formula & space group & theory & remark & result \\
\hline
post-perovskite CaPtO$_{3}$ & - & SCAN & - & isotropic shear modulus 84.7 GPa; isotropic Young's modulus 219 GPa; isotropic Poisson's ratio 0.291; elastic constant C11 390 GPa; elastic constant C12 108 GPa; elastic constant C13 66.5 GPa \\
Ba2ZnWO6 & Fm-3m & revPBE & of the electrons alone, at long wavelengths & refractive index 2.21; birefringence 0.000 \\